DFT results

When BaCu2SnTe4 [P3121] is calculated with HSE06, the computed band gap is 0.94 eV.